DFT results

Within SevenNet-0 (machine-learned potential), SrPdCu4 [F-43m, No. 216] is found to have a ΔEf of -0.11 eV per atom.
Within SevenNet-0 (machine-learned potential), TaWRu3Co3 [P4mm, No. 99] is found to have a ΔEf of -0.11 eV per atom.